compound, symmetry, theory, maximum spin polarization of the phonon-limited current over all directions [%], absolute value of the average spin polarisation of the phonon-limited current [%], phonon-limited resistivity along the most conductive direction at room temperature [μΩ·cm]
FeIr7, Fm-3m, DFT-PBEsol, 0.00, 0.00, 10.92